DFT results

At the the RPA on a reaction (on r2SCAN's orbitals) level, YVO3 (Pnma) (reaction: uptake_O2) shows a RPA-calculated energy liberated on incorporation of O2 of 5.81 eV per molecule.
According to the RPA on a reaction (on r2SCAN's orbitals, with some energies from r2SCAN), AlSiP3 (Pnma, #62) (reaction: uptake_O2) (remark: from its rivals) has a RPA-calculated energy liberated on incorporation of O2 of 9.03 eV per molecule.